Computed values

Compound & Space group & Functional & Result \\
\hline
HfTiOs2 & Fm-3m & DFT-r2SCAN & calculated density 15.86 g/cm3; energy relative to competing phases 47 meV per atom; atomization energy per atom 7.56 eV atom⁻¹; DOS at E$_F$ 0.13 per eV per atom \\
LiHoAl$_2$ & Fm$\bar{3}$m, #225 & DFT-r2SCAN & calculated density 4.74 g/cm3; energy relative to competing phases 195 meV per atom; DOS at E$_F$ 0.26 per eV per atom \\